At the r²SCAN+D3(BJ)-ATM level, Ag_Ca in monoclinic Ca2WO5 (C2) (1 in every 8 substituted) shows a cell spin magnetic moment of 1 μ_B and a largest local magnetic moment (spin contribution) of 0.420 μ_B.
At the LDA+U level, Zn_Cu in tetragonal CaCu2O4 (I4_1/a) (1 in every 8 substituted) (remark: doubtful: a missing or small moment may come from starting with too little spin, or none) shows a cell spin magnetic moment of 0.000 μ_B and a largest local magnetic moment (spin contribution) of 0.000 μ_B.
At the DFT-PBEsol level, a neutral Pb-on-S antisite in MgPb2SSe2 (P3m1) (24-atom cell) (remark: doubtful: the moment doesn't fit the electron count, so bands are partly filled on this k-mesh) shows a cell spin magnetic moment of 0.684 μ_B and a largest local magnetic moment (spin contribution) of 0.145 μ_B.
At the MS1 level, V_In^{×} in rhombohedral InAl3P3Sb (R3m) (32-atom supercell) (remark: doubtful: the moment doesn't fit the electron count, so bands are partly filled on this k-mesh) shows a cell spin magnetic moment of 1.214 μ_B and a largest local magnetic moment (spin contribution) of 0.314 μ_B.
At the r²SCAN+rVV10 level, Au substituting for Pb (site 2 of 2) in Pb2ZrTiO6 (R3m) (1 in 8) shows a cell spin magnetic moment of 1 μ_B and a largest local magnetic moment (spin contribution) of 0.381 μ_B.
According to HSE12s, N_O (next to 2 Ta) in tetragonal barium iron tantalate (Ba2FeTaO6) (P4/mmm) (1 in every 24 substituted) (remark: not the ground state; doubtful) has a cell spin magnetic moment of 19 μ_B.
According to DFT (LDA), P substituting for O (site 4 of 4) in NaI3O8 (P-4) (6.25% P) has a cell spin magnetic moment of 1 μ_B and a largest local magnetic moment (spin contribution) of 0.320 μ_B.
At the DFT-PBEsol level, Cu_i^{×} in tetragonal Sr2ScO3Cl (P4/nmm) (28-atom supercell) (remark: doubtful: the moment doesn't fit the electron count, so bands are partly filled on this k-mesh) shows a cell spin magnetic moment of 0.748 μ_B and a largest local magnetic moment (spin contribution) of 0.189 μ_B.
At the B3LYP level, V_Si^{×} in tetragonal ordered Ge0.8Si0.2 (I4_1/amd) (50-atom supercell) (remark: doubtful) shows a cell spin magnetic moment of 2 μ_B.
At the DFT-r2SCAN level, H_i^{×} in tetragonal Rb2KNbO4 (I-42m) (32-atom supercell) (remark: doubtful) shows a cell spin magnetic moment of 0.185 μ_B and a largest local magnetic moment (spin contribution) of 0.007 μ_B.
At the AM05 level, a neutral Sb-on-Mn antisite in LiMnSb (P4/nmm) (24-atom cell) shows a cell spin magnetic moment of 4 μ_B and a largest local magnetic moment (spin contribution) of 3.949 μ_B.
According to GAM, V_Mn^{×} in orthorhombic HMnNiO3 (Cmc2_1) (24-atom supercell) has a cell spin magnetic moment of 3 μ_B and a largest local magnetic moment (spin contribution) of 3.044 μ_B.